formula & space group & system & method & remark & result & lab value \\
\hline
AgAsCl$_6$Fr$_2$ & Fm$\bar{3}$m & - & PET-MAD-S 1.6+D3(BJ) (machine-learned potential) & - & minimum optical phonon frequency ω$_{min}$ at the Γ point (imaginary modes negative) 44.92 cm-1 & - \\
magnesium telluride (MgTe) & F$\bar{4}$3m & - & GGA-PBEsol & without LO-TO splitting & highest phonon wavenumber at q = 0 (without LO–TO splitting) 240 cm-1 & MgTe (phase not stated): zone-centre TO phonon 235 cm⁻¹ (300 K, Raman spectroscopy) \\
intermetallic WPt$_2$Cu & P4/mmm & biaxially strained by -0.75% in the (100) plane & r2SCAN+SOC & - & cell volume per atom 14.2 A^3/atom & - \\
intermetallic LaAgMg$_5$ & P4/mmm & - & r²SCAN & doubtful & cell volume per atom 25.6 A^3/atom & - \\